DFT results

crystal	system	functional	remark	hole trapping cross-section at 150 K, direct multiphonon mechanism, trap charge 0 before capture [cm²]	hole trapping cross-section at 450 K, direct multiphonon mechanism, trap charge 0 before capture [cm²]	hole capture coefficient Cp at 300 K by direct multiphonon capture, initial charge state 0 [cm³/s]	apparent activation energy Eσ for hole capture at charge 0, from the cross-section near 300 K [eV]
CuAu-I ordered InGaAs₂	Ga-site Ti, net magnetization 0 μB (q = +1), 1 μB (q = 0)	HSE06 + one-dimensional multiphonon theory	other routes probably dominate; such values missed their lab check badly, and real capture can be far faster	1.1e-18	4.4e-19	1.1e-11	-0.02